DFT results

Ba2Sr2Nb2O9 [P321] (temperature: 600) was studied in Boltzmann equation in PET-MAD, on a structure that the potential relaxed and DFT didn't, where its mode-averaged relative phonon linewidth ⟨Γ/ω⟩ (MLFF + BTE, 600 K) equals 8.87 %.